Calculated properties

GGA-PBEsol gives Ga-site Ta in monoclinic Ga2O3 (octahedral Ga site, charge +2) a distance from Ta to O (the 2 nearest O) of 1.93 Å, a stretching force constant between Ta and O (the 2 nearest O) of 15.1 eV/Å², a distance from Ta to O (the 3rd nearest O) of 1.96 Å, a stretching force constant between Ta and O (the 3rd nearest O) of 11.4 eV/Å², a distance from Ta to O (the 4th nearest O) of 2.03 Å and a stretching force constant between Ta and O (the 4th nearest O) of 7.7 eV/Å².
r2SCAN meta-GGA predicts that Zn-site Ta in ZnInGaO4 [R3m] (ordered model, charge +3) has a distance from Ta to O (the 3 nearest O) of 1.88 Å, a stretching force constant between Ta and O (the 3 nearest O) of 23.6 eV/Å², a distance from Ta to O (the 4th nearest O) of 1.89 Å, a stretching force constant between Ta and O (the 4th nearest O) of 20.9 eV/Å², a distance from Ta to O (the 5th nearest O) of 2.32 Å and a stretching force constant between Ta and O (the 5th nearest O) of -0.2 eV/Å².
GGA-PBEsol gives Ta on Zn's site in wurtzite ZnO [P63mc] (charge +3) a distance from Ta to O (the 4 nearest O) of 1.88 Å and a stretching force constant between Ta and O (the 4 nearest O) of 24.1 eV/Å².